Computed values

C in place of Si at the Σ3 (111)[1-10] symmetric tilt boundary of CaF2-structure NiSi$_2$, one solute per 0.88 nm² of boundary area; DFT (r2SCAN) (remark: not checked against measurements); segregation energy from its most stable form, off the lattice sites beside an empty Si site, in bulk NiSi2 (negative if bound) (most stable site): -0.05 eV